DD-RSH-CAM predicts that interstitial Ti in InAl7N8 in Cm (an ordered alloy) has a minimum Ti–N interatomic distance in charge state +4 of 1.83 Å, a minimum Ti–N interatomic distance in charge state +3 of 1.88 Å, a minimum Ti–N interatomic distance in charge state +2 of 2.06 Å and a minimum Ti–N interatomic distance in charge state +1 of 2.20 Å.
DD-RSH-CAM predicts that a titanium-on-boron substitution (Ti_B) in Al7BN8 in Cm, no. 8 (an ordered alloy) has a minimum Ti–N interatomic distance in charge state +1 of 1.91 Å, an off-center displacement of Ti (charge state +1) of 0.12 Å, a minimum Ti–N interatomic distance in charge state 0 of 1.99 Å, an off-center displacement of Ti (charge state 0) of 0.22 Å, a minimum Ti–N interatomic distance in charge state -1 of 2.14 Å and an off-center displacement of Ti (charge state -1) of 0.25 Å.
hybrid DFT (HSE06) predicts that a titanium-on-gallium substitution (Ti_Ga) in ordered Ga0.125Al0.875N in Cm, no. 8 (an ordered alloy) has a minimum Ti–N interatomic distance in charge state +1 of 1.90 Å, an off-center displacement of Ti (charge state +1) of 0.04 Å, a minimum Ti–N interatomic distance in charge state 0 of 1.96 Å, an off-center displacement of Ti (charge state 0) of 0.11 Å, a minimum Ti–N interatomic distance in charge state -1 of 2.06 Å and an off-center displacement of Ti (charge state -1) of 0.23 Å.
hybrid DFT (HSE06) predicts that a titanium interstitial defect (Ti_i) in 2H-aluminum nitride has a minimum Ti–N interatomic distance in charge state +4 of 1.80 Å, a minimum Ti–N interatomic distance in charge state +3 of 1.84 Å, a minimum Ti–N interatomic distance in charge state +2 of 2.01 Å, a minimum Ti–N interatomic distance in charge state +1 of 2.12 Å and a minimum Ti–N interatomic distance in charge state 0 of 2.14 Å.
hybrid DFT (HSE06) gives a titanium interstitial defect (Ti_i) in ordered Sc0.125Al0.875N in Cm, no. 8 (an ordered alloy) a minimum Ti–N interatomic distance in charge state +4 of 1.83 Å, a minimum Ti–N interatomic distance in charge state +3 of 1.90 Å, a minimum Ti–N interatomic distance in charge state +2 of 2.09 Å, a minimum Ti–N interatomic distance in charge state +1 of 2.20 Å, a minimum Ti–N interatomic distance in charge state 0 of 2.17 Å and a minimum Ti–N interatomic distance in charge state -3 of 1.99 Å.
DFT (r2SCAN) predicts that a titanium interstitial defect (Ti_i) in wurtzite gallium(III) nitride in P6_3mc, no. 186 has a minimum Ti–N interatomic distance in charge state +4 of 1.92 Å, a minimum Ti–N interatomic distance in charge state +3 of 1.85 Å and a minimum Ti–N interatomic distance in charge state +2 of 2.10 Å.
DD-RSH-CAM predicts that a titanium-on-yttrium substitution (Ti_Y) in Al3YN4 in Cm, no. 8 (an ordered alloy) has a minimum Ti–N interatomic distance in charge state +1 of 1.86 Å, an off-center displacement of Ti (charge state +1) of 0.02 Å, a minimum Ti–N interatomic distance in charge state 0 of 1.96 Å and an off-center displacement of Ti (charge state 0) of 0.01 Å.
DFT (r2SCAN) gives a titanium-on-silicon substitution (Ti_Si) in silicon carbodiimide nitride in Aea2, no. 41 (remark: this charge state isn't settled) a minimum Ti–N interatomic distance in charge state +1 of 1.88 Å, an off-center displacement of Ti (charge state +1) of 0.13 Å, a minimum Ti–N interatomic distance in charge state 0 of 1.89 Å, an off-center displacement of Ti (charge state 0) of 0.14 Å, a minimum Ti–N interatomic distance in charge state -1 of 1.96 Å and an off-center displacement of Ti (charge state -1) of 0.26 Å.